{"formula": "Sc₄RhBi", "sg": "#11", "xc": "r2SCAN meta-GGA", "total spin moment (SOC included) [μB per formula unit]": 1.81}
{"formula": "CaSiF6·2H2O", "sg": "P21/c", "xc": "r2SCAN meta-GGA", "formation energy from the elements [eV per atom]": -2.62, "experiment": "formation enthalpy = -3393 kJ/mol for CaSiF6(H2O)2 (monoclinic, 298.15 K)"}
{"formula": "Y₂Pt₄AgAl₃", "sg": "#115", "xc": "r2SCAN meta-GGA", "unscreened plasma frequency [eV]": 4.15, "Fermi velocity vF (rms) [×10⁵ m/s]": 5.18, "product of resistivity and mean free path [×10⁻¹⁶ Ω m²]": 15.8, "ωp,min [eV]": 3.54, "Drude plasma energy (maximum over directions) [eV]": 4.42, "ρλ along the most favorable axis [×10⁻¹⁶ Ω m²]": 13.5}
{"formula": "Y₄ScSe₄", "sg": "#87", "xc": "r2SCAN meta-GGA", "average Bader volume per Y atom [Å^3]": 19.4, "average Bader volume per Sc atom [Å^3]": 20.0, "average Bader volume per Se atom [Å^3]": 31.3}